DFT results

HSE03 gives V2Pd5Pt [I4/mmm] (remark: not the ground state) a volume of 14.8 Å³/atom.
r2SCAN predicts that Li₂Be₂PBi [No. 99] has a volume of 16.1 Å³/atom.